First-principles data

1. Hf4FeGa (P4/mcc): SevenNet-0 (machine-learned potential) B0 116 GPa
2. Hf2OsIn (P4/mmm): DFT-PBEsol B0 135 GPa